Computed values

AlCl2I on Al-terminated D0₂₃-ZrAl3(110) | rev-vdW-DF2 (remark: this method missed its lab check on binding energies) | harmonic Gibbs free energy of adsorption at 10 Pa and 200 °C -1.03 eV | harmonic Gibbs free energy of adsorption at 10 Pa and 300 °C -0.76 eV | harmonic Gibbs free energy of adsorption at 10 Pa and 400 °C -0.50 eV
gaseous CrO2, name: chromium dioxide | binary-encounter-Bethe (BEB) theory on Hartree-Fock orbitals with an ωB97M-V threshold (remark: not checked against measurements; its ionization threshold is unsure) | total ionisation cross section σ_ion for 12 eV electrons 0.113 Å² | total ionisation cross section σ_ion for 15 eV electrons 0.480 Å² | total ionisation cross section σ_ion for 20 eV electrons 1.59 Å² | total ionisation cross section σ_ion for 30 eV electrons 3.30 Å² | total ionisation cross section σ_ion for 50 eV electrons 4.95 Å²
single P adatom on the Ni(100) surface | RPBE (remark: not checked against measurements) | adatom adsorption energy, E_ads = E(slab+atom) − E(slab) − E(atom) -5.282 eV
OH-terminated amorphous Al2O3 (7.2 OH nm⁻²), N atom (in C12H31MoN4; bonded to C and Mo; one of 2 alike) of reacted Mo(NtBu)2(NMe2)2 (turned into C12H31MoN4 (with H from the slab, on O)), coverage 0.45 × 10¹⁴ cm⁻² | HSE06 ΔSCF on r²SCAN+rVV10 geometries (remark: not checked against measurements; one small patch, and a learned potential made the glass; the surface is metastable, as it has a lower form; other products may be lower) | core-level N 1s binding-energy shift (relative to N bonded to C and Mo in gaseous Mo(NtBu)2(NMe2)2) 0.70 eV
amorphous In-Ga-Zn-O (In:Ga:Zn = 1:3:6), O atom (bonded to 1 Ga and 2 Zn at 1.84 to 1.94 Å), no defects, quench #6 | HSE06 on r²SCAN geometries (remark: such values missed their lab check; a learned potential made the glass) | oxygen-17 quadrupolar coupling C_Q 5.09 MHz
the gas-phase abstraction Cu(Me-amd) + CH3 → Cu(CH3NC(CH3)NCH2) + CH4, Me-amd: N,N'-dimethylacetamidinate | ωB97M-V//ωB97X-D3(BJ) | ratio of the Eckart tunneling-corrected to the uncorrected rate constant for the highest TS at 100 °C 1 | ratio of the Eckart tunneling-corrected to the uncorrected rate constant for the highest TS at 200 °C 1 | ratio of the Eckart tunneling-corrected to the uncorrected rate constant for the highest TS at 300 °C 1 | ratio of the Eckart tunneling-corrected to the uncorrected rate constant for the highest TS at 400 °C 1
neutral hydrolysis of the Ge–H bond of SiGe in aqueous media (cluster model: Ge(GeH3)(SiH3)2–H), direct mechanism in pure water, no adduct, 3 extra explicit H2O | ωB97M-V/C-PCM//B3LYP-D4 (remark: this method missed its lab check; ωB97M-V's barriers for Ge and SiGe are far above those from measured etch rates) | Gibbs free energy barrier at 25 °C (largest rise from the reactants or any preceding minimum) 218.5 kJ/mol | log10 of the pseudo-first-order Eyring rate constant per bond in s⁻¹ at 25 °C in pure water -25.5
(001) surface of anatase TiO2, initially clean, following adsorption of 5.5 HCl nm⁻², in-plane supercell area: 1.28 nm2 | r²SCAN+rVV10 (remark: a rebuilt layer, which a real surface needn't reach; the starting surface has a lower form) | q_Cl from Bader charge analysis, averaged over added Cl with 1 Ti in the first coordination shell -0.64 e | mean Cl-Ti bond length for added Cl bonded to 1 Ti 2.400 Å
bare Ta(110), surface Ta atom (bonded to 10 Ta, and to O of the adsorbate; 0.1 Å above the adsorbate-free surface's top heavy atom; one of 3 alike) beside reacted N2O (split into N2 (on Ta) and O (on Ta)), coverage 0.81 per nm² | PBEsol ΔSCF on r²SCAN+rVV10 geometries (remark: other products may be lower) | BE(Ta 4f7/2) relative to the Fermi edge with single-line experimental calibration 22.26 eV | Ta 4f7/2 binding energy shift relative to the substrate peak 0.69 eV
the reaction MoOCl3* + B* → MoOCl2* + BCl* on Mo(110) precovered with 23.2 B per nm², 1.12 nm² cell | rev-vdW-DF2 (remark: this method missed its lab check on clean surfaces' barriers) | energy barrier measured from the isolated adsorbed reactants 0.88 eV
amorphous oxide of In and Zn in the atomic ratio 2:1, O atom (bonded to 2 In and 3 Zn; 3.08 Å from the defect) at an O vacancy with one H 4.4 Å away (charge -1; as H on metal; the missing O was bonded to 2 In and 2 Zn; the metals nearest to the vacant site are In at 1.8 Å, In at 2.0 Å, Zn at 2.2 Å, Zn at 3.2 Å and In at 3.5 Å) | r2SCAN (remark: such values missed their lab check; a learned potential made the glass; the structure isn't a minimum in HSE06; it may ionize in a larger cell; metals trap two of the electrons, and in HSE06 such forms are almost never as stable as charge +1; the sign means little, as η is near 1) | oxygen-17 quadrupolar coupling C_Q 1.85 MHz | EFG tensor asymmetry 0.97
Nb3Al (Pm-3n), free-standing 0.59 nm diameter [100] nanowire, 8 atoms per repeat, as Al2Nb6, 300 K, current along the wire | PBEsol + non-self-consistent spin-orbit coupling on rescaled r²SCAN geometries (remark: not checked against measurements; functionals differ widely on its moments; run without spin, though it may be magnetic) | Sharvin conductance 4.48 G₀ | ballistic Landauer conductance per cross-sectional area G/A 1.30 ×10¹⁵ S/m² | ballistic conductance per area normalized to the bulk value 1.44 | conductivity ratio σ/σ_bulk assuming equal, constant relaxation times 1.85